| compound | space group | case | theory | result |
|---|---|---|---|---|
| HgSnS<sub>2</sub> | Amm2, no. 38 | - | r2SCAN+rVV10 | density of states within about 0.2 eV of the Fermi energy 0.364 states/eV per atom; average electron speed at the Fermi level 7.188 10⁵ m/s |
| MoTiGaC | P-3m1, no. 164 | at the lattice parameters of MoCrGaC | vdW-DF3-opt2 | density of states within about 0.2 eV of the Fermi energy 0.306 states/eV per atom |
| PdNi<sub>2</sub> | P-3m1, no. 164 | +0.75% isotropic strain within the (0001) plane | rSCAN | density of states within about 0.2 eV of the Fermi energy 1.230 states/eV per atom; average electron speed at the Fermi level 3.065 10⁵ m/s; spin polarization near the Fermi level -75.68 %; maximum local spin moment 0.909 μB |
| Al | - | [001], [110] shear strain component = +3.38% | DFT (PBEsol) | density of states within about 0.2 eV of the Fermi energy 0.385 states/eV per atom; average electron speed at the Fermi level 14.72 10⁵ m/s; E(ε) − E(0) 3.071 meV/atom; τ<sub>shear</sub> 2.060 GPa |
| Mn<sub>2</sub>MoN | P-6m2, no. 187 | - | r2SCAN meta-GGA | density of states within about 0.2 eV of the Fermi energy 0.737 states/eV per atom; average electron speed at the Fermi level 2.701 10⁵ m/s; spin polarization near the Fermi level -11.39 %; maximum local spin moment 2.077 μB |
| In<sub>2</sub>NAs | P3m1, no. 156 | - | r2SCAN meta-GGA | density of states within about 0.2 eV of the Fermi energy 0.228 states/eV per atom |
| Pt3PdFe4 | P4mm | - | HSE06 hybrid DFT | density of states within about 0.2 eV of the Fermi energy 0.395 states/eV per atom; spin polarization near the Fermi level -45.80 %; maximum local spin moment 3.481 μB |
| HfSnS2Te2 | P-3m1 | -2% biaxial strain in the (0001) plane | r2SCAN+rVV10 | density of states within about 0.2 eV of the Fermi energy 0.194 states/eV per atom |